Computed values

[PBE+D3(BJ)] In2Ga2AlP5 (Cm), neutral Ga vacancy (site 1 of 2), 30-atom cell (remark: doubtful: the moment doesn't fit the electron count, so bands are partly filled on this k-mesh): total spin magnetic moment of the cell = 1.177 μB, largest local spin magnetic moment μ_spin = 0.301 μB